Simulation summary

When C on the N site (C_N) in trigonal La9In3N2 (P-3m1) (1 out of 4) is calculated with PBEsol, the DOS within ~0.4 eV of E_F is 0.882 states/eV per atom. When a neutral vacant C site (Va_C) in tetragonal Ti5CN4 (I4/mmm) (calculated in a cell of 50 atoms) is calculated with PBEsol, the DOS within ~0.4 eV of E_F is 0.390 states/eV per atom. We ran PBEsol on Au substituting for Co in FeCoNiGa (I-4m2) (1 in 8) and found that its DOS within ~0.4 eV of E_F is 0.773 states/eV per atom, its spin polarization ratio near the Fermi energy is -47.70 %, its net spin magnetic moment per cell is 31.14 Bohr magnetons and its largest local spin magnetic moment μ_spin is 2.700 Bohr magnetons. We ran optB88-vdW on As substituting for Se (site 3 of 3) in Ta2PdSe6 (C2/m) (1 in 30) and found that its DOS within ~0.4 eV of E_F is 0.229 states/eV per atom.